r²SCAN run on Cs2IrCl3I3 (R3m) (remark: doubtful: it includes the strain energy of another functional's geometry) finished: formation energy per atom = -1.23 eV atom⁻¹
HSE03 run on Sc2Se2Te, sheet, -1.5% biaxial strain in its plane finished: computed direct band gap = 1.713 eV
PET-OMat-S (machine-learned potential) run on InSc5N6 (R32) finished: VRH shear modulus G = 70.80 GPa, Young's modulus (Voigt–Reuss–Hill average) = 184.3 GPa, ν_H = 0.301, longitudinal wave velocity of the polycrystalline aggregate = 7.672 km s⁻¹, isotropic aggregate V_S = 4.090 km s⁻¹, Debye temperature Θ_D from the average sound velocity = 566.5 K
PBE0@PBE run on ordered Sn0.5Ge0.5O (P4/nmm), +3% uniaxial strain along [110] finished: computed bandgap energy = 2.35 eV
GGA-PBE run on Ca2Zn3O5 (Immm), at 8 GPa finished: volume = 11.6 Å³ per atom
GGA-PBEsol run on ordered In0.4Al0.6As (C2), -0.5% biaxial strain in the (001) plane finished: lattice constant a = 12.97 angstrom, lattice constant b = 5.811 angstrom, unit-cell edge length c = 9.198 angstrom, D_calc = 4.609 g/cm^3, mean distance to the closest neighbouring atom = 2.488 angstrom, smallest first-neighbour distance of arsenic = 2.453 angstrom
HSE03 run on Sc2YInO6 (R3) finished: computed direct band gap = 5.040 eV
GGA-PBE run on Mn3PtCu2Al6 (P2/m), at 4.5 GPa finished: density of states N(E) averaged over approximately E_F ± 0.4 eV = 0.445 states/eV per atom, spin polarization P close to the Fermi level = -20.93 %, maximum site-projected spin moment = 2.102 Bohr magnetons
GGA-PBEsol run on ordered AlTe0.25Se0.25S0.5, isolated sheet finished: CBM effective mass = 0.43 m_0
SCAN run on ordered Mg0.75Zn0.25O (Pm-3m), +1.6% biaxial strain in the (001) plane finished: volume = 9.5 Å³ per atom
GGA-PBE run on ScSnSe2I (I-4m2) finished: orientationally averaged effective hole mass (harmonic average) = 0.320 m_0, VRH shear modulus G = 11.52 GPa, Young's modulus (Voigt–Reuss–Hill average) = 31.31 GPa, second-order elastic constant C11 = 47.77 GPa, second-order elastic constant C12 = 33.85 GPa
PET-OMAD-S (machine-learned potential) run on PtNiSi2 (Pmc21), -3% uniaxial strain along [001] finished: volume = 13.2 Å³ per atom
PET-OMAD-S (machine-learned potential) run on SrGa2P2 (P63/mmc), on the lattice of CaGa2P2 finished: bulk modulus B_0 = 80 GPa
GGA-PBE run on GaTaC2 (R3m), on the lattice of GaVC2 finished: computed bandgap energy = 0.57 eV
PET-OMAD-S (machine-learned potential) run on GeSi2N4 (P21/m) finished: formation energy per atom = -0.90 eV atom⁻¹
SevenNet-0 (machine-learned potential) run on Ir2CoAl3 (C2/m) (remark: without LO-TO splitting) finished: highest phonon wavenumber at q = 0 (without LO–TO splitting) = 370 cm-1